Calculated properties

WC run on ordered K0.5Na0.5 (space group Pm-3m, No. 221) (remark: doubtful: it includes the strain energy of another functional's geometry) finished: mixing energy relative to K and Na in the Im-3m structure = 15.11 meV atom⁻¹